V(110) on CaZrO3(001) (orthorhombic perovskite structure)
functional: r2SCAN+rVV10 with HSE06 band edges
barrier height Φ_Bn: 0.831 eV

Fm-3m Au(100) on P21/c ZrO2(11-1), fit 2
functional: r2SCAN+rVV10 with HSE06 band edges
remark: this method failed a lab check: a barrier's change between two metals on one substrate
barrier height Φ_Bn: 2.01 eV
barrier height Φ_Bp: 3.19 eV
experiment: Au on ZrO2: Schottky barrier for electrons = 3.5 eV (ALD film on (100) Si, internal photoemission)